Computed values

diamond cubic Si (Fd-3m), interstitial Fe, charge 0, spin 1, about Td symmetry, nucleus: Fe with 10 Si at 2.39 to 2.74 Å, part of the defect and with the most spin
functional: PBEsol on HSE06 geometries
remark: transition-metal guests' couplings missed their lab check; the orbital term is left out, and may be large
isotropic ⁵⁷Fe hyperfine coupling a: -14.6 MHz
axial ⁵⁷Fe hyperfine coupling b (A∥ = a + 2b): 0.00 MHz